DFT results

[DFT-LDA] orthorhombic Pb₅S₄Se (Immm), (010) surface, 11.9 Å thick: ionization potential (IP) = 4.63 eV